| compound | symmetry | theory | remark | formation enthalpy [eV per atom] |
|---|---|---|---|---|
| Cu2Ta3 | P-3m1 | DFT-PBEsol | - | 0.47 |
| Ta₂NbV₃ | R3̄m, No. 166 | DFT (LDA) | doubtful: it includes the strain energy of another functional's geometry | 0.00 |